La2 O4 P1 Pa1 [R-3m, No. 166], element: O, temperature: 1200, vacancies: 2
functional: PET-MAD, by classical dynamics
log10 partial ionic conductivity of oxygen at 1200 K with 2% of O sites unoccupied (MD with a universal ML force field, value or upper bound): -0.31 S/cm
activation energy for O diffusion with 2% O vacancies from MD with a universal potential: 0.45 eV